First-principles data

- bare amorphous Al2O3, surface Al atom (bonded to 4 O, and to F of the adsorbate; 2.4 Å below the adsorbate-free surface's top heavy atom) beside intact adsorbed HF, coverage 0.90 per nm²: HSE06 ΔSCF on r2SCAN+rVV10 geometries (remark: its lab check passed, but had no case like this; one small patch, and a learned potential made the glass; its calibration, in a metal, may not carry over; at best metastable, as a reacted form is lower) core-level Al 2p3/2 binding energy (from the vacuum level of the adsorbate-free surface, calibrated to one measured line) 80.57 eV